Simulation summary

* α-cristobalite SiO2(101) slab bearing 4.9 single silanols (≡Si-OH) per square nanometer of surface, band of the bend of CH bonded to two C and Ru (the 2nd highest in wavenumber of 5 such; one mode per cell) at the reacting site before the step O-Ru(C5H5)* + H2O + H2O → O-Ru(OH)* + CpH + H2O (earlier: RuCp2 binds at O-H and loses Cp as CpH), cell area 1.6 nm²: DFT (PBEsol) (remark: such values missed their lab check in r2SCAN+rVV10) harmonic wavenumber 1212 cm-1